First-principles data

amorphous SiO<sub>2</sub> surface at a coverage of 4.1 Si-CH<sub>3</sub> groups per nm², C atom (in a molecule with no bond to the surface; bonded to 2 H, C and Ga; one of 3 alike) of intact adsorbed GaEt3, surface coverage 0.69 nm⁻²
functional: r²SCAN+rVV10
remark: one small patch, and a learned potential made the glass
interatomic distance between bonded C and H atoms: 1.10 Å
length of the C–C bond: 1.53 Å
interatomic distance between bonded C and Ga atoms: 1.98 Å
height h above the top non-H atom of the adsorbate-free slab: 0.8 Å

the reaction Ru(PF2)2(PF3)* → Ru(PF2)(PF3)* + PF2* on Ru(0001)
functional: harmonic transition-state theory on RPBE//rev-vdW-DF2
log₁₀(k_−1/s⁻¹), reverse step, per site with θ = 1 for each reacting adsorbate, T = 300 °C: 9.0

a-InGaZnO<sub>4</sub> model prepared by cooling at 3 K/ps, Ga atom (bonded to 4 O; 3.78 Å from the defect) at interstitial H (charge -1; as H on metal; nearest metals Zn at 1.6 Å, In at 1.8 Å, In at 3.4 Å, In at 3.4 Å and Zn at 3.4 Å)
functional: HSE06 on r²SCAN geometries
remark: such values missed their lab check; a learned potential made the glass; usually not the lowest form at this charge; includes a lasting rearrangement of the glass
quadrupole interaction constant C_Q of the ⁷¹Ga nucleus: 8.6 MHz

amorphous In-Ga-Zn oxide (In:Ga:Zn = 5:1:6), O atom (bonded to 2 In and 1 Zn at 1.99 to 2.16 Å), defect-free, quenched sample 2
functional: LAK on r²SCAN geometries
remark: such values missed their lab check; a learned potential made the glass
¹⁷O quadrupolar coupling constant C_Q: 3.96 MHz

2×1-reconstructed Si(100) with both atoms of each dimer terminated by one H apiece, reaction Si-H* + Ge2H6 → Si-GeH3* + GeH4, surface cell area 1.18 nm², p = 10 Pa
functional: transition-state theory on HSE06-D3(BJ)//r²SCAN+rVV10
remark: r2SCAN+rVV10 missed its lab check on sticking probabilities; with estimated vibrations
log10 of the first-order rate constant for reaction of the adsorbed species, in s⁻¹, at 250 °C: -10.1

pyrite-type RhSe2 (space group Pa-3), r2SCAN structure
functional: LAK + Boltzmann transport with a constant mean free path
remark: not checked against measurements
transverse orbital magnetoresistance ratio averaged over three axes for field times mean free path of 100 T nm: 1.9 %
transverse orbital magnetoresistance ratio averaged over three axes for field times mean free path of 1000 T nm: 35 %
longitudinal Lorentz-force magnetoresistance Δρ/ρ<sub>0</sub> (three-axis mean, B × mean free path = 100 T nm): 0.95 %
longitudinal Lorentz-force magnetoresistance Δρ/ρ<sub>0</sub> (three-axis mean, B × mean free path = 1000 T nm): 19 %

Zn(C<sub>2</sub>H<sub>5</sub>)<sub>2</sub>F* + MoF<sub>5</sub>* → Mo(C<sub>2</sub>H<sub>5</sub>)F<sub>5</sub>* + Zn(C<sub>2</sub>H<sub>5</sub>)F* on Mo(110)
functional: harmonic transition-state theory on rev-vdW-DF2
remark: this method missed its lab check on barriers; a bond is so stretched that an adsorbate may be little more than its pieces; the barrier may be far too high, as the path may not begin at the reactant's lowest pose; only an estimate, as no saddle converged; a reactant or product has no intact minimum
log10(k<sub>f</sub>/s⁻¹) at 200 °C, per site at unit coverages: 2.6
log10(k<sub>f</sub>/s⁻¹) at 300 °C, per site at unit coverages: 4.3
log10(k<sub>f</sub>/s⁻¹) at 400 °C, per site at unit coverages: 5.5

gaseous C2HF, name: fluoroacetylene
functional: CCSD(T)//ωB97X-D3(BJ)
remark: not checked against measurements; the ion is at best metastable
E(neutral) − E(anion) at the anion's equilibrium geometry: 1.02 eV

hydroxylated m-HfO<sub>2</sub>(-111) with 2.3 terminal and 2.3 bridging OH groups per nm², band of the Hf-O stretch of OH bonded to Hf (mixed with the torsion of OH bonded to Hf; 3 modes per cell), simulation cell of 1.3 nm²
functional: r²SCAN+rVV10
remark: such values missed their lab check in r2SCAN+rVV10
intensity-weighted band center in the harmonic approximation: 542 1/cm

the reaction SiH2Br2* → SiH2Br* + Br* on W(110)
functional: r²SCAN+rVV10//rev-vdW-DF2
remark: not checked against measurements
reaction energy with each species adsorbed separately: -1.10 eV

Al(111) slab, initially bare, with N surface coverage of 4.8 atoms per square nanometre, reaction NH3(g) → N(surface) + 3/2 H2(g), cell area 0.83 nm²
functional: rev-vdW-DF2//r²SCAN+rVV10
remark: r2SCAN+rVV10 missed its lab check; a rebuilt layer, which a real surface needn't reach
average reaction energy from zero to this coverage: -0.75 eV

I adlayer on the Ir(111) surface, A = 1.03 nm²
functional: rev-vdW-DF2
work function at a coverage of 6.8 per nm²: 4.69 eV
average Bader charge per adsorbate at a coverage of 6.8 nm⁻²: -0.04 e
work function at a coverage of 7.8 per nm²: 4.88 eV
average Bader charge per adsorbate at a coverage of 7.8 nm⁻²: -0.03 e
work function at a coverage of 8.7 per nm²: 4.67 eV
average Bader charge per adsorbate at a coverage of 8.7 nm⁻²: -0.03 e

aqueous-phase C<sub>2</sub>H<sub>3</sub>N, singlet; ligand, in any protonation state: acetonitrile
functional: ωB97M-V/SMD//B3LYP-D4 with no outer waters
partial charge on the most negative donor atom from intrinsic atomic orbital analysis: -0.41 e

solid Al2(C4H10NO)2(Me)4 (C4H10NO has SMILES CNCCC[O-]), molecular crystal in the P21/c structure, primitive cell of 2 formula units
functional: rev-vdW-DF2
remark: this method missed its lab check on differences between like compounds; melting and decomposition are ignored; this method overstates metal-organics' vapor pressures, on average over tenfold; this functional's sublimation energies depend on the pseudopotentials
log₁₀(P<sub>sat</sub>/Pa) at 25 °C: -4.2
log₁₀(P<sub>sat</sub>/Pa) at 100 °C: -0.1
log₁₀(P<sub>sat</sub>/Pa) at 150 °C: 1.9
log₁₀(P<sub>sat</sub>/Pa) at 200 °C: 3.4
T<sub>sub</sub> at a vapor pressure of 1 Torr: 431 K

gaseous Si(SH)4, name: tetrakis(sulfanyl)silane
functional: B2GP-PLYP-D3(BJ)//ωB97X-D3(BJ)
remark: not checked against measurements
vertical ionization energy: 9.62 eV
adiabatic ionization potential: 8.99 eV
adiabatic electron affinity: 0.27 eV
E(neutral) − E(anion) at the anion's equilibrium geometry: 1.93 eV

β-Si3N4 (space group P63/m), Os on Si's site, net spin 2 μB at charge -4 and 1 μB at charge -5, in a metastable form at charge -5
functional: r²SCAN
remark: one charge is never the lowest (negative U); the spin is unsure; an unsure charge correction; such energies were too low in their lab check
E<sub>abs</sub> for electron photoemission to the conduction band from q = -5 (vertical): 1.21 eV
vertical optical emission energy, defect to valence band, charge -5 before capture: 3.77 eV